Calculated properties

According to RPBE, a Ge3≡Ge• dangling bond near the HfO2/Ge(001) interface (0.6 Å into the Ge from interface 1, the upper (001) face of Ge against HfO2, total charge 0, reaction: Ge-H → bare Ge + H in a nearby bond) (remark: one path at one site in one model; not checked against measurements) has an energy difference between final and initial states, E_f − Ei of 0.92 eV.

At the HSE06 hybrid DFT level, nitrogen vacancy near the SiO2/GaN(1-100) interface (6.2 Å into the GaN from interface 1, total charge +2, reaction: H in the N vacancy → the vacancy + H on a nearby anion) (remark: one path at one site in one model; not checked against measurements) shows an energy difference between final and initial states, E_f − Ei of 1.17 eV.

According to HSE06 hybrid DFT, a regular O atom near the interface of SiO2 on Si0.75Ge0.25(001) strained to Si (0.3 Å into the Si0.75Ge0.25 from interface 1, total charge +1, reaction: H in a bond of the channel → H on the interface's O) (remark: one path at one site in one model; not checked against measurements) has an energy difference between final and initial states, E_f − Ei of 0.17 eV.

According to HISS, Si dangling bond with two Si and one O back bonds near the Si(001)/Al2O3 interface (0.6 Å into the Si from interface 2, the lower (001) face of Si against Al2O3, total charge 0, reaction: Si• + HF → Si-F + H) (remark: one path at one site in one model; the released atom ends up bonded, not free; an end point may not be fully relaxed; the path dips below its start; not checked against measurements) has an energy difference between final and initial states, E_f − Ei of -0.73 eV.

At the r2SCAN meta-GGA level, an O vacancy near the interface of SiO2 on the polar faces of 4H-SiC (5.2 Å into the amorphous SiO2 from interface 1, the Si face, (0001), of 4H-SiC against SiO2, total charge 0, reaction: Si-Si + a free H atom → Si• + H-Si, or a bridge of H) (remark: one path at one site in one model; the start is hardly a minimum; not checked against measurements) shows an energy difference between final and initial states, E_f − Ei of -1.94 eV.